Within revPBE, Li2CuSb [F-43m, #216] ((001) biaxial strain, ε = +2%) is found to have a lowest zone-center optical phonon frequency (negative if imaginary) of 106.5 cm^-1.